Simulation summary

## NbVB₄ in Immm, No. 71
DFT (PBEsol) results
formation energy from the elements: -0.8 eV/atom

## Na7Al3O8 in P-1, neutral Li interstitial, 36-atom cell, from the pure elements
r²SCAN+rVV10 results
ΔE_f: 1.3 eV